Simulation summary

| formula | symmetry | theory | modulus of rigidity (G) [GPa] | Young's modulus of elasticity [GPa] | Poisson ratio | calculated density [g/cm3] | bulk modulus (K) [GPa] | universal elastic anisotropy index |
|---|---|---|---|---|---|---|---|---|
| CuN6O12PbTl2 | Fmmm | DFT-r2SCAN | 14.1 | 37.4 | 0.33 | 5.18 | 35.9 | 1.3 |
| BCo2ScSi | I4mm | DFT-r2SCAN | 126 | 310 | 0.23 | 5.77 | 189 | 0.22 |
| CaPd6Sc | P4/mmm | DFT-r2SCAN | 41.3 | 112 | 0.35 | 9.15 | 127 | 1.7 |
| GaPrPt | Pnma | DFT-r2SCAN | 28.4 | 78.4 | 0.38 | 10.6 | 105 | 0.60 |